First-principles data

## hydroxylated m-HfO2(-111) with 2.3 terminal and 2.3 bridging OH groups per nm², band of the bend of OH bonded to two Hf (the higher in wavenumber of 2 such; 2 modes per cell) at the reacting site before the step O-H* + ZrCl4 → O-ZrCl3* + HCl, 1.3 nm² cell
rev-vdW-DF2 results
remark: such values missed their lab check in r2SCAN+rVV10
harmonic wavenumber (intensity-weighted mean): 1075 cm-1

## α-cristobalite SiO2(101) with 4.9 single silanols per nm², etch step (*O)3SiBr + HCl(g) → (*O)2SiBrCl + *OH (HCl breaking the Si-O back bond), 1.63 nm² cell
HSE06-D3(BJ)//r²SCAN+rVV10 with a ωB97M-V cluster correction results
remark: not checked against measurements
adsorption energy before reaction (negative if bound): -0.47 eV